Calculated properties

BEEF-vdW run on Rh3Ir5 (space group I-4m2) finished: V/N = 14.5 Å3/atom